Ti2ScHfP2 (P4mm) by PBEsol -> cell volume per atom 15.8 Å³/atom
In2ScYN4 (P4mm), +1% equibiaxial strain in (001) by HISS -> cell volume per atom 12.7 Å³/atom
Al3Ru2Ca (P4/mmm) by LDA -> cell volume per atom 15.8 Å³/atom
In2Sb2S3Se3 (R3m), +2% equibiaxial strain in (0001) by r²SCAN+D3(BJ) -> cell volume per atom 25.3 Å³/atom
Al6P5As (P3m1), at 0.5 GPa by GFN1-xTB (tight binding) -> cell volume per atom 21.3 Å³/atom
Y6AsPSe4 (C2/m) by r2SCAN -> cell volume per atom 23.9 Å³/atom
HfLaSr2O6 (C2/m) by HSEsol -> cell volume per atom 15.2 Å³/atom
Sn2ZrS2Se4 (P3m1) by LDA -> cell volume per atom 23.6 Å³/atom